Computed values

| compound | symmetry | case | theory | remark | result |
|---|---|---|---|---|---|
| V2MoN3 | No. 155 | lattice fixed to that of Ta2MoN3 | PBEsol | without LO-TO splitting | highest phonon wavenumber at q = 0 (without LO–TO splitting) 487 cm^-1 |
| NaO | No. 194 | - | AFQMC | - | energy of cohesion 3.121 eV atom⁻¹ |